DFT results

The reaction [C2H3O2]* + Ru(C6H6)(chd) → [C2H3O2]Ru(C6H6)* + chd (Ru(C6H6)(chd) = (benzene)(1,3-cyclohexadiene)ruthenium) at a full inhibitor layer of acetic acid (bound by AcOH + OH* → C2H3O2* + H2O; 3.4 per nm²), less one molecule per cell, on amorphous SiO₂ with 4.1 OH per 100 Å² of surface (1.45 nm² of surface per supercell) was studied in HSE06-D3(BJ)//r2SCAN+rVV10 (remark: not checked against measurements; from a constrained structure, not a true saddle; one patch of a glass that a learned potential made; the constraint may raise the top; the slab has a lower form; the true top may be higher), where its ETS relative to the separated reactants equals 2.54 eV and its energy barrier with respect to the adsorbed state equals 3.34 eV.